Calculated properties

2H-AlP by hybrid DFT (HSE06) -> calculated smallest direct gap 3.167 eV [expt.: AlP (F-43m): smallest direct gap = 3.56 eV (300 K)]
O4 Ru1 V1(100) surface (space group Cmmm, #65), 13.0 Å thick film by optB88-vdW -> work function 5.43 eV